Simulation summary

Compound	Space group	System	Functional	Remark	Result	experiment
Te	Pm-3m	initial symmetry C2/m	rVV10	-	N(E) within ~0.2 eV of EF 0.601 states/eV per atom; average electron speed at the Fermi level 15.31 10⁵ m/s	-
C2CrTi	R-3m	under biaxial strain of +1.5% in the (11-20) plane	r²SCAN	-	N(E) within ~0.2 eV of EF 0.432 states/eV per atom; average electron speed at the Fermi level 3.136 10⁵ m/s	-
CaMg4Y	F-43m	-	MACE-MPA-0 (machine-learned potential)	without LO-TO splitting	ω_max(Γ) 290 cm⁻¹	-
zinc-blende GaAs	F-43m	-	DFT-LDA	-	ΔHf -0.33 eV per atom	formation enthalpy -74 kJ/mol (zincblende)
O5Ta2	Cmmm	-	GGA-PBEsol	doubtful: it includes the strain energy of another functional's geometry	E − E(I4/mmm) -149.7 meV atom⁻¹	-
S3SeSnZr	P3m1	under biaxial strain of -2.4% in the (0001) plane	DFT-LDA	doubtful: the gap is so narrow that the bands may be crossed or inverted	calculated minimum direct band gap 1.107 eV	-
Al3AsP2	P3m1	-	GFN1-xTB (tight binding)	without LO-TO splitting	ω_max(Γ) 414 cm⁻¹	-
SnSi4C5	Imm2	-	HSE06@PBE	-	calculated VBM–CBM gap 1.74 eV	-
CMoNb	P4/nmm	-	WC	-	N(E) within ~0.2 eV of EF 0.522 states/eV per atom	-
N2OTi2	Cmc21	-	r²SCAN	without LO-TO splitting	ω_max(Γ) 879 cm⁻¹	-
Al4As5Ga	Cm	-	GFN1-xTB (tight binding)	-	atomic volume 22.1 Å3/atom	-
Ag4As2Ca	R-3m	-	GGA-PBE	-	ΔHf -0.30 eV per atom	-
zinc-blende SZn	-	under biaxial strain of +2.4% in the (001) plane	revPBE	-	calculated VBM–CBM gap 1.95 eV	unstrained SZn (zincblende, F-43m): band gap 3.54 eV (300 K, direct)
AlCu4In3O8	P2/m	-	SCAN	-	calculated minimum direct band gap 0.890 eV	-
CoMo	R-3m	-	GGA-PBEsol	not the ground state	ρ_calc 10.02 g cm⁻³; average nearest-neighbor distance ⟨dNN⟩ 2.615 Å; length of lattice vector a 2.642 Å; cell length c 12.74 Å; average nearest-neighbor distance at the 12-coordinate Mo site 2.628 Å	-
CdMgTe2	R3m	-	PET-OMat-S (machine-learned potential)	-	atomic volume 35.4 Å3/atom	-